Simulation summary

Task: estimate the GGA-PBEsol result for randomly placed Pd atoms on Ir sites in Ir (Fm-3m) (2.9 per 100 lattice sites).
Answer: minimum Pd–Pd nearest-neighbor distance 2.71 Å, d_min(Pd–Ir) 2.70 Å and minimum Ir–Ir nearest-neighbor distance 2.66 Å